Al7P3As4 (C2, no. 5) | PBE+D3 (remark: doubtful: it includes the strain energy of another functional's geometry) | ΔEf: -0.5 eV/atom